Calculated properties

compound, symmetry, functional, hyperbolic bandwidth [eV], average interband dielectric loss factor ε″ over the 800–2500 nm band
AuBi3Se2, "P-3m1, no. 164", r2SCAN+rVV10, 0.00, 52
BaPdSn4, Cmcm, r²SCAN, 0.00, 50
AuNb4Ta, "P2/m, no. 10", r²SCAN, 0.00, 62
Ga5ZnAg, "C2/c, no. 15", r²SCAN, 0.00, 109
V5Co, Cmmm, r²SCAN, 0.00, 53
MgCuZn, P-4m2, r²SCAN, 0.00, 64
In3Rh2Ba3, "Cmcm, no. 63", r²SCAN, 0.00, 33
Sc3P2Se, "P63/mmc, no. 194", r²SCAN, 0.50, 11
Ga2CuRh3Mg3, "P-62m, no. 189", r²SCAN, 0.00, 28
SnAuNd, "P63/mmc, no. 194", r²SCAN, 0.00, 34
Ni4Ge3Te, "Pmm2, no. 25", r²SCAN, 0.00, 35
Ga2AgSr2, "Amm2, no. 38", r²SCAN, 0.00, 31